Simulation summary

HSE06 run on m-zirconium dioxide, H_i–Sc_Zr complex, charge -1, spin 1/2, about C1 symmetry, nucleus: Zr with 7 O at 2.09 to 2.26 Å, 3.35 Å from the atom with the most spin (remark: hardly checked against measurements for such a metal; this charge is never the stable one; much of the isotropic part may be the PAW potential's error; the isotropic part is numerically unsure by about 3 MHz; the orbital term is left out, and may be large; the isotropic part lacks core polarization) finished: principal ⁹¹Zr hyperfine value (smallest in size) = 15.6 MHz, principal ⁹¹Zr hyperfine value (middle in size) = 30.4 MHz, principal ⁹¹Zr hyperfine value (largest in size) = 33.0 MHz